Q: What does DFT-PBE give for ZnSnF₆ (#6) (biaxially strained by -3% in the (100) plane)?
A: The cell length a is 4.234 Å, the b-axis lattice constant is 5.517 Å, the lattice parameter c is 4.899 Å, the calculated density is 4.733 g/cm³, the average nearest-neighbor distance is 1.943 Å and the smallest first-neighbour distance of zinc is 1.838 Å.

Q: What does Stillinger-Weber (force field) give for Zn₂Cd₂SeTe₃ (#160) (biaxially strained by -3.6% in the (0001) plane)?
A: The atomic volume is 28.2 Å^3/atom.

Q: What does DFT (r2SCAN) give for PbBi₂ZrO₆ (#155) (under an applied pressure of 6 GPa)?
A: The atomic volume is 15.5 Å^3/atom.

Q: What does DFT (LDA) give for Au2HgIn (P-6m2) (at 0.5 GPa)?
A: The cell length a is 4.294 Å, the lattice parameter c is 16.07 Å, the calculated density is 13.77 g/cm³ and the average nearest-neighbor distance is 2.746 Å.

Task: estimate the rev-vdW-DF2 result for MoPF (#187).
Answer: magnetic moment 0.10 μB/atom

Q: What does PW91 give for cubic perovskite PbHfO₃ (Pmmm initial structure) (remark: doubtful: it includes the strain energy of another functional's geometry)?
A: The structural energy difference relative to the Pm3̄m form is -0.02 meV per atom.

Q: What does DFT (r2SCAN) give for Ba₂SnPbO₆ (#123) (remark: doubtful)?
A: The average DOS within approximately ±0.2 eV of the Fermi level is 0.022 states/eV per atom.

Task: estimate the revPBE result for Mg4SnSiO8 (P3m1) (on the lattice of Mg4GeSiO8).
Answer: average electron effective mass 0.43 mₑ